ruthenium niobium nitride (Ru₃NbN₄) (No. 221) by LDA (remark: doubtful) => formation enthalpy -0.01 eV atom⁻¹
Sr₂Cu₂ZnO₂S₂ (No. 139) by MS2 (remark: doubtful: it includes the strain energy of another functional's geometry) => formation enthalpy -1.51 eV atom⁻¹
Ca₂Ag₂SeTeF₂ (No. 99) by SevenNet-0 (machine-learned potential) => formation enthalpy -1.92 eV atom⁻¹
Zr₆Ge₂Al (No. 189) by HSE06 (remark: doubtful: it includes the strain energy of another functional's geometry) => formation enthalpy -0.63 eV atom⁻¹
Rb₂InSbTe₄ (No. 10) by PET-MAD-S 1.6 (machine-learned potential) => formation enthalpy -0.71 eV atom⁻¹
Al₄TeSeS₂Br₄ (No. 1) by MACE-MPA-0+D3(BJ) (machine-learned potential) => formation enthalpy -1.11 eV atom⁻¹
Ge₂SSeTe₂ (No. 6) by rVV10 => formation enthalpy -0.10 eV atom⁻¹
In2GaBBi2Sb2 (Pmm2) by r²SCAN => formation enthalpy 0.15 eV atom⁻¹
Cs₂NbOCl₅ (No. 107) by r²SCAN => formation enthalpy -2.15 eV atom⁻¹
W-Co-Al compound WCo₄Al₃ (No. 139) by r²SCAN+rVV10 => formation enthalpy -0.40 eV atom⁻¹
Mo-Rh-Cu compound Mo₂RhCu (No. 47) by LDA (remark: doubtful: it includes the strain energy of another functional's geometry) => formation enthalpy 0.01 eV atom⁻¹
Ta-Al-Pb compound Ta₂Al₃Pb (No. 69) by OFR2 => formation enthalpy 0.14 eV atom⁻¹
SrH₂PbO₂BrCl (No. 8) by GGA-PBEsol => formation enthalpy -1.66 eV atom⁻¹
Zr-Zn-Sn compound ZrZnSn₂ (No. 123) by optB88-vdW => formation enthalpy -0.17 eV atom⁻¹
zinc indium tin nitride (ZnIn₂SnN₄) (No. 82) by r²SCAN => formation enthalpy -0.08 eV atom⁻¹
zinc hafnium tin oxide (Zn₂HfSnO₆) (No. 146) by r²SCAN+D3(BJ)-ATM => formation enthalpy -2.28 eV atom⁻¹
BaPO₃ (No. 160) by LDA (remark: doubtful: it includes the strain energy of another functional's geometry) => formation enthalpy -2.54 eV atom⁻¹
La₂Fe₂O₃S₂ (No. 139) by r²SCAN+rVV10 => formation enthalpy -2.40 eV atom⁻¹
Ir-Ni-Al-In compound Ir₄Ni₂AlIn₅ (No. 139) by GGA-PBEsol => formation enthalpy -0.18 eV atom⁻¹
Hf-Au-Ga compound HfAuGa (No. 187) by r²SCAN+SOC (remark: doubtful: it relaxed to a cell whose proportions differ from the given one's by over 8%) => formation enthalpy -0.61 eV atom⁻¹
Ta-Pd-Al compound TaPd₂Al (No. 123) by GGA-PBEsol => formation enthalpy -0.61 eV atom⁻¹
BaCaSn2Te4 (P2/m) by HSE06 (remark: doubtful: it includes the strain energy of another functional's geometry) => formation enthalpy -1.03 eV atom⁻¹
Al5Y (P4/mmm) by GGA-PBEsol => formation enthalpy -0.14 eV atom⁻¹
AgAl4 (I4/mmm) by HSE06 => formation enthalpy 0.00 eV atom⁻¹